First-principles data

crystal & space group & case & functional & remark & result \\
\hline
hexagonal La2O3 & P-3m1 & Y on La's site, charge -1, spin 1/2, about Cs symmetry, nucleus: La with 7 O at 2.30 to 2.76 Å, 6.74 Å from the atom with the most spin & DD-PBE0 on HSE06 geometries & hardly checked against measurements for such a metal; the defect's images may have set the spin's place; the orbital term is left out, and may be large; the isotropic part lacks core polarization & isotropic hyperfine constant a_iso of ¹³⁹La 16.9 MHz; anisotropic ¹³⁹La hyperfine coupling constant b (A∥ = a + 2b) 0.27 MHz \\
product complex of the gas-phase ligand exchange Sb(N(CH3)2)3 + BH3 → SbH(N(CH3)2)2 + BH2N(CH3)2 & - & singlet & ωB97X-D3(BJ) & - & entropy with respect to the infinitely separated reactants (298 K, 1 bar) -178.9 J/(mol K); nitrogen–boron interatomic distance for the additional bond joining the reactants 1.62 Å; Mayer bond order of the extra nitrogen–boron bond connecting the two reactant fragments 0.71; overall charge on the first reactant's atoms by Hirshfeld (stockholder) partitioning 0.25 e \\
pristine GaN(10-10) & - & C atom (in C4H10AlO; bonded to 3 H and C; one of 2 alike) of reacted AlMe2(OiPr) (split into C4H10AlO (on Ga and N) and CH3 (on Ga)), coverage 1.01 per nm² & r2SCAN ΔSCF on r2SCAN+rVV10 geometries & not checked against measurements; other products may be lower & C 1s BE shift from gas-phase Al(CH3)2(OiPr) (reference atom: C bonded to 3 H and C) -0.57 eV; initial-state part of the C 1s shift (relative to C bonded to 3 H and C in gaseous AlMe2(OiPr)) 0.67 eV; C 1s CLS, final-state (screening) term, relative to C bonded to 3 H and C in gaseous AlMe2(OiPr) -1.24 eV \\
IrSi (iridium monosilicide) & Pnma, #62 & Ge diffusing by the vacancy mechanism, on Si's site, paired with a vacancy of Si, axes b < a < c, rich limits set by the pure elements or spontaneous vacancies, ignoring other compounds & r²SCAN & this method missed its lab check; diffusion in real samples may be far faster & diffusion activation energy at the equilibrium vacancy concentration under Ir-rich conditions 3.29 eV; diffusion activation energy at the equilibrium vacancy concentration under Si-rich conditions 4.75 eV \\